First-principles data

Task: estimate the r2SCAN result for Cu$_3$RhMg$_4$ in P4/mmm, #123.
Answer: lightness (L*) 84, a* -1, CIELAB b* (+ yellow, − blue) 0.00 and chroma in the CIE L*a*b* colour space 1

Q: What does r2SCAN give for ZnF$_3$ in Pm-3m, #221?
A: The lightness (L*) is 92, the a* is -9, the CIELAB b* (+ yellow, − blue) is 0.00 and the chroma in the CIE L*a*b* colour space is 9.